Simulation summary

At the HSE06 hybrid DFT level, neutral antisite Se on the Sn sublattice in a sheet of Sn2TeSe6 (calculated in a cell of 27 atoms) (remark: doubtful) shows a CBM depth below vacuum of 4.76 eV.

At the SCAN level, the (101) surface of Zn2SiO4 [I-42m] (8.1 Å film) shows a CBM depth below vacuum of 4.00 eV.

According to DFT-LDA, the (11-20) AlGeO3 surface [P-31m] (7.3 Å thick layer) has a CBM depth below vacuum of 4.96 eV.

At the rev-vdW-DF2 level, a 2D sheet of NiO2 [P6_3mc] (1L nanosheet) shows a CBM depth below vacuum of 7.19 eV.

According to PBEsol+U, the (010) ordered Zr0.5Ti0.5O2 surface [P2/c] (5.1 Å thick layer) has a CBM depth below vacuum of 3.99 eV.

At the PBEsol+D3(BJ) level, the (100) InSbSe3 surface [Pnma] (5.0 Å thick layer) shows a CBM depth below vacuum of 4.86 eV.

At the HSE06 hybrid DFT level, a 2D sheet of InTaOBr4 [C2] (2-layer) shows a CBM depth below vacuum of 4.96 eV.

According to DFT (PBEsol), the (010) Ta3O7F surface [Cmmm] (10.7 Å thick layer) has a CBM depth below vacuum of 3.27 eV.

At the rVV10 level, a sheet of Mo3Re2S7Te3 [Cm] (1 layer) (remark: doubtful) shows a CBM depth below vacuum of 5.01 eV.

At the HSE06 hybrid DFT level, the (100) ordered HgSe0.5Te0.5 surface [P-4m2] (11.2 Å thick layer) shows a CBM depth below vacuum of 4.51 eV.

At the optPBE-vdW level, the (100) surface of Ba2CdP2 [Cmc21] (6.7 Å film) shows a CBM depth below vacuum of 2.92 eV.

According to DFT-LDA, a 2D sheet of ordered Sn0.5Ge0.5Se2 [P2_1/m] (2-layer) has a CBM depth below vacuum of 5.67 eV.

At the r2SCAN meta-GGA level, the (110) AlAs surface (10.0 Å thick layer) shows a CBM depth below vacuum of 4.45 eV. Experiment gives AlAs (F-43m) an electron affinity of 3.5 eV (approximate value).

According to N12-SX, a 2D sheet of ordered Sb2S0.5Te2.5 [C2/m] (1L nanosheet) has a CBM depth below vacuum of 3.91 eV.

According to r2SCAN+D3(BJ)+SOC, the (010) Ga5AlN3Sb3 surface [Cm] (11.1 Å thick layer) has a CBM depth below vacuum of 3.89 eV.

According to r2SCAN+D3(BJ), a 2D sheet of ordered PtSe1.5Te0.5 has a CBM depth below vacuum of 4.86 eV.

According to mBEEF, the (001) Ba5P4 surface [Cmce] (12.5 Å thick layer) has a CBM depth below vacuum of 1.31 eV.

At the r2SCAN+D3(BJ)-ATM level, the (010) Ga2O3 surface [Pbcn] (5.0 Å thick layer) shows a CBM depth below vacuum of 4.96 eV. Measurements on Ga2O3 (C2/m) find an electron affinity of 4 eV.

At the r2SCAN+rVV10 level, a 2D sheet of ScInS3 [P2_1/m] (1L nanosheet) shows a CBM depth below vacuum of 4.61 eV.

According to HLE17, the (10-10) SrCa2O3 surface [P-3m1] (12.0 Å thick layer) has a CBM depth below vacuum of 2.46 eV.

At the r2SCAN+D4 level, the (010) surface of AgCdAlTe3 [Cm] (6.6 Å film) shows a CBM depth below vacuum of 4.09 eV.

According to WC, the (11-20) CsKNa2Te2 surface [P-3m1] (10.7 Å thick layer) has a CBM depth below vacuum of 1.69 eV.

According to HSE06 hybrid DFT, the (001) MnSe2O5 surface [C2/c] (10.2 Å thick layer) has a CBM depth below vacuum of 2.56 eV.

According to r2SCAN meta-GGA, the (11-20) surface of IrF3 [R-3c] (9.9 Å film) has a CBM depth below vacuum of 6.38 eV.

At the HSE06 hybrid DFT level, a 2D sheet of MgSnGe2O6 [R3] (3-layer) (remark: doubtful) shows a CBM depth below vacuum of 2.53 eV.

At the SCAN+rVV10 level, a slab cut parallel to the (001) plane of RbTiSe2 (with a thickness of about 8 Å, orientation given in the ordered crystal's own axes) shows a CBM depth below vacuum of 3.88 eV.

According to HISS, the (11-20) CaAgF3 surface [R3c] (8.9 Å thick layer) has a CBM depth below vacuum of 2.62 eV.

At the HISS+SOC level, a slab cut parallel to the (100) plane of AgZn2GaS4 (thickness ≈ 11 Å, indexed as {110} in the underlying tetragonal cell, O substituted for the outermost S) shows a CBM depth below vacuum of 4.15 eV.

According to r2SCAN meta-GGA, the (010) arsenopyrite-type FeAsSe surface (11.6 Å thick layer) has a CBM depth below vacuum of 4.69 eV.

According to HSE03, the (11-20) TaWN2 surface [P3m1] (7.5 Å thick layer) has a CBM depth below vacuum of 3.69 eV.

At the MGGAC level, the (11-20) RbAuTe surface [P6_3/mmc] (9.4 Å thick layer) shows a CBM depth below vacuum of 2.02 eV.

At the DFT-LDA level, the (11-20) surface of BaSrTe2 [R3m] (11.7 Å film) shows a CBM depth below vacuum of 2.62 eV.